DFT results

When the Vac_Al–Vac_O center in rhombohedral perovskite AlLaO3 (charge -1, atom: Al with 6 O at 1.82 to 1.92 Å, 3.8 Å from the defect) is calculated with r2SCAN meta-GGA, the ground-state Bader charge of Al is 2.51 e and the Δq_Bader(Al) relative to the pristine bulk is -0.01 e.

When the reaction C3H9OSi* + H2O → C3H10OSi + OH* at a full inhibitor layer of (dimethylamino)trimethylsilane (bound by SiMe3(NMe2) + H* → SiC3H9* + C2H7N; 3.4 per nm²) on a-TiO2 slab with 4.1 surface OH per nm² (1.46 nm² supercell, gas pressure 10 Pa) is calculated with transition-state theory on optB88-vdW//r²SCAN+rVV10 (remark: r2SCAN+rVV10 missed its lab check on layers' densities and losses; one patch of a glass that a learned potential made), the E_a(from adsorbed state, 250 °C) in the Arrhenius rate law is 0.67 eV, the decadic logarithm of the rate coefficient in s⁻¹ for reaction out of the adsorbed state at 250 °C is 4.9, the log10 of the reverse rate constant in s⁻¹ at 250 °C is 12.6 and the log10 of the reaction probability at 250 °C is -7.0.

We ran HSE06 on r²SCAN geometries on an O atom (neighbours Ga at 1.85 Å (which has 4 O), Ga at 1.96 Å (4 O), In at 2.11 Å (6 O); 3.69 Å from the defect) at interstitial H (charge -1; as H on metal; nearest metals Zn at 1.6 Å, Ga at 1.8 Å, In at 3.1 Å, Ga at 3.2 Å and Ga at 3.2 Å) in amorphous multicomponent oxide with In, Ga and Zn cations in a mole ratio of 1:2:1 (remark: such values missed their lab check; a learned potential made the glass; usually not the lowest form at this charge) and found that its C_Q(¹⁷O) is 4.99 MHz and its EFG asymmetry parameter η is 0.51.

When an isolated neutral K–Tc atom pair (most stable electronic state found within the spin-unrestricted approach) is calculated with scalar-relativistic r²SCAN, the net number of unpaired electrons at 2.4 Å is 4 and the net number of unpaired electrons at 2.6 Å is 4.

We ran harmonic transition-state theory on rev-vdW-DF2 on SiF3N(CH3)2* → N(CH3)2* + SiF3* on Si-terminated tetragonal MoSi2(112) (remark: this method missed its lab check on barriers) and found that its log10 of the forward rate constant in s⁻¹ at 200 °C is 5.4, its log10 of the forward rate constant in s⁻¹ at 300 °C is 6.5, its log10 of the forward rate constant in s⁻¹ at 400 °C is 7.3, its log10 of the reverse rate constant in s⁻¹ at 300 °C, per site at unit coverages is -0.3 and its log₁₀ of the surface reaction probability per collision from the gas phase at 300 °C is -4.8.

When an interstitial N2 molecule in amorphous In-Ga-Zn oxide (In:Ga:Zn = 1:1:2) (at a site beside a void where it rests at charge 0 as an N2 molecule, with N bonded to no metal, and N bonded to Zn at 2.49 Å, Fermi level at the conduction band minimum, against N2 gas) is calculated with HSE06 hybrid DFT (remark: a learned potential made the glass; not checked against measurements; without dispersion; one site in one model), the E_f (q = 0) is 2.11 eV.

We ran RPBE//rev-vdW-DF2 on the reaction Ru(cymene)(chd)(g) + 5 H2(g) → Ru(s) + 8 C2H4(g) (chd: 1,3-cyclohexadiene, cymene: p-cymene) (remark: this method missed its lab check, putting depositions too far uphill) and found that its electronic contribution to the reaction energy is 1.06 eV, its reaction free energy at 200 °C with each gas at 1 bar is -1.20 eV, its reaction free energy at 300 °C with each gas at 1 bar is -1.75 eV and its reaction free energy at 400 °C with each gas at 1 bar is -2.27 eV.

We ran scalar-relativistic r²SCAN on an isolated pair of neutral F and W atoms (lowest electronic state found) and found that its energy difference ΔE between the second-lowest and lowest electronic configurations found at a separation of 0.2 Å is 0.90 eV, its energy difference ΔE between the second-lowest and lowest electronic configurations found at a separation of 0.25 Å is 0.71 eV, its energy difference ΔE between the second-lowest and lowest electronic configurations found at a separation of 0.35 Å is 0.22 eV, its energy difference ΔE between the second-lowest and lowest electronic configurations found at a separation of 0.4 Å is 0.04 eV, its energy difference ΔE between the second-lowest and lowest electronic configurations found at a separation of 0.45 Å is 0.06 eV and its energy difference ΔE between the second-lowest and lowest electronic configurations found at a separation of 0.5 Å is 0.24 eV.

We ran r²SCAN with a full core hole on an O atom (neighbours Ga at 1.92 Å (which has 5 O), In at 2.05 Å (5 O), In at 2.13 Å (5 O)) in amorphous multicomponent oxide with In, Ga and Zn cations in a mole ratio of 10:1:1 (no defects, quench #2, broadening = 1 eV, energy calibrated to expt. ZnO peak) (remark: not checked against measurements; a learned potential made the glass) and found that its peak absorption cross section at the oxygen K edge (1st peak out of 4) is 0.98 Mb, its absolute height of the 2nd of 4 peaks in the oxygen K-edge absorption spectrum is 0.75 Mb, its O K-edge NEXAFS cross section at the 3rd of 4 maxima is 0.61 Mb and its σ_peak (O K-edge, peak 4 of 4) is 0.45 Mb.

When the band of the Si-H stretch of SiH bonded to Ge and two Si (one mode per cell) at the reacting site after the step GeH4(g) → GeH3* + H* (at the two atoms of one dimer (bare Si and bare Ge)) on Si(001)-2×1 with all other surface sites capped by H (cell area 2.4 nm²) is calculated with DFT (PBEsol) (remark: the product may have lower forms), the ν̃_harm is 2094 cm⁻¹.

When the product-side complex on the gas-phase ligand-exchange pathway from In(CH3)3 + BH3 to InH(CH3)2 + BH2CH3 (calculated as a singlet) is calculated with ωB97M-V//ωB97X-D3(BJ) (remark: not checked against measurements), the H_rel (298 K, separated reactants as zero) is -144.2 kJ mol⁻¹.

We ran transition-state theory with Eckart tunneling on ωB97M-V//ωB97X-D3(BJ) on the gas-phase addition MoO2Cl2 + HCl → MoO(OH)Cl3 (remark: not checked against measurements; part of the path wasn't followed, so the barrier may be higher; may be far slower at low pressure) and found that its log10 k at 100 °C (high-pressure limit, k in cm³ molecule⁻¹ s⁻¹) is -22.8, its log10 k at 200 °C (high-pressure limit, k in cm³ molecule⁻¹ s⁻¹) is -20.8, its log10 k at 300 °C (high-pressure limit, k in cm³ molecule⁻¹ s⁻¹) is -19.5 and its log10 k at 400 °C (high-pressure limit, k in cm³ molecule⁻¹ s⁻¹) is -18.5.

We ran HSE06 on r²SCAN geometries on a Ga atom (bonded to 5 O; 3.83 Å from the defect) at interstitial H (charge -1; as H on metal; nearest metals Zn at 1.9 Å, In at 1.9 Å, Ga at 2.6 Å, In at 2.8 Å and Zn at 2.8 Å) in amorphous multicomponent oxide with In, Ga and Zn cations in a mole ratio of 1:3:2 (remark: such values missed their lab check; a learned potential made the glass; usually not the lowest form at this charge; includes a lasting rearrangement of the glass; the sign means little, as η is near 1) and found that its ⁷¹Ga quadrupolar coupling constant C_Q is 20.8 MHz.

We ran DFT (PBEsol) on randomly placed H atoms on N sites in W2N (space group I41/amd) (3.1 per 100 lattice sites, or 9% of the N sites) and found that its typical H–H nearest-neighbor distance is 4.78 Å, its typical distance d(H–N) to the closest N atom is 2.92 Å, its typical distance d(H–W) to the closest W atom is 1.98 Å, its typical N–N nearest-neighbor distance is 2.84 Å, its typical distance d(N–W) to the closest W atom is 2.10 Å and its typical W–W nearest-neighbor distance is 2.73 Å.

When an R-type MoS2 homobilayer with AbA BcB stacking (stacking listed bottom to top, anions in uppercase, symmetric dual-gate doping, electronic temperature 300 K, fixed atomic positions) is calculated with rev-vdW-DF2 (remark: not checked against measurements), the share of the conduction electrons in layer 1 from the bottom at n_2D = 0.3×10¹³ cm⁻² is 0.64, the share of the conduction electrons in layer 2 from the bottom at n_2D = 0.3×10¹³ cm⁻² is 0.36, the share of the conduction electrons in layer 1 from the bottom at n_2D = 1×10¹³ cm⁻² is 0.62, the share of the conduction electrons in layer 2 from the bottom at n_2D = 1×10¹³ cm⁻² is 0.38, the share of the conduction electrons in layer 1 from the bottom at n_2D = 3×10¹³ cm⁻² is 0.58 and the share of the conduction electrons in layer 2 from the bottom at n_2D = 3×10¹³ cm⁻² is 0.42.

When wurtzite ZnS containing 16.7 at.% calcium relative to total cations (zero stress, single Zn40Ca8S48 SQS, monodomain state) is calculated with DFT (PBEsol) (remark: not checked against measurements; functionals disagree widely), the e33 is 0.74 C m⁻².